DFT results

- Sn₂Si₆Ge₅C₃ [C2]: PBE formation energy per atom 0.46 eV atom⁻¹
- Lu₃GaO₆ [R3]: MACE-MPA-0+D3(BJ) (machine-learned potential) formation energy per atom -3.41 eV atom⁻¹
- K2PtCl6-type ZrRb₂Cl₆: r²SCAN formation energy per atom -2.29 eV atom⁻¹
- NbTaY₂O₈ [P1]: LDA (remark: doubtful: it includes the strain energy of another functional's geometry) formation energy per atom -3.55 eV atom⁻¹
- ordered Ta₀.₅Nb₀.₅C [P6̄m2]: PBE formation energy per atom -0.48 eV atom⁻¹
- InPr₂Ge₂ [P4/mbm]: PBEsol formation energy per atom -0.72 eV atom⁻¹
- Zr₂Hf₄Se₁₁S, isolated sheet: PBE (remark: doubtful: it includes the strain energy of another functional's geometry) formation energy per atom -1.39 eV atom⁻¹
- SnSi₅ [C2/m]: PW91 (remark: doubtful: it includes the strain energy of another functional's geometry) formation energy per atom 0.10 eV atom⁻¹
- BiPb₂Hf₂Sr₂ [Cc]: AM05 formation energy per atom -0.28 eV atom⁻¹
- Ta₃Se₃S [Cm]: MACE-MPA-0 (machine-learned potential) formation energy per atom -0.69 eV atom⁻¹
- Al₂Ga₂P₃As [Pm]: PBE+D3 (remark: doubtful: it includes the strain energy of another functional's geometry) formation energy per atom -0.50 eV atom⁻¹
- Sc₃B₅N₈ [Cm]: PBEsol formation energy per atom -1.16 eV atom⁻¹
- ZnSe₂O₅ [Pbcn]: MACE-MPA-0 (machine-learned potential) formation energy per atom -1.10 eV atom⁻¹ [experimental value: formation enthalpy = -888.3 kJ/mol (single crystal, 298.15 K, solution calorimetry)]
- SnGeSSe₃ [Cm], isolated sheet, thickness 1 layer: PET-OMAD-S+D3(BJ) (machine-learned potential) formation energy per atom -0.18 eV atom⁻¹
- InGa3PSb3 [R3m]: PW91 (remark: doubtful: it includes the strain energy of another functional's geometry) formation energy per atom -0.16 eV atom⁻¹
- Fe₂BaS₃ [Cmcm]: PBEsol formation energy per atom -1.07 eV atom⁻¹
- Cr₂Ti₃N₅ [C2/m]: r²SCAN formation energy per atom -1.48 eV atom⁻¹
- Cd₂P₃I [C2/c]: revPBE (remark: doubtful: it includes the strain energy of another functional's geometry) formation energy per atom -0.25 eV atom⁻¹
- Ag2InN2I [I-4m2]: PBEsol formation energy per atom 0.49 eV atom⁻¹
- PdTa2S3Se3 [Cm], sheet, 1 layer: LDA (remark: doubtful: it includes the strain energy of another functional's geometry) formation energy per atom -0.80 eV atom⁻¹
- Sn₂CuAu [P3̄m1]: SevenNet-0 (machine-learned potential) formation energy per atom -0.12 eV atom⁻¹
- AlGaO₃ [R32]: PBEsol formation energy per atom -2.54 eV atom⁻¹
- ordered W₀.₅Mo₀.₅Te₂ [P2₁/m]: PBE+D3(BJ) formation energy per atom -0.18 eV atom⁻¹
- GaAlYN₃ [Cc]: PBEsol formation energy per atom -1.23 eV atom⁻¹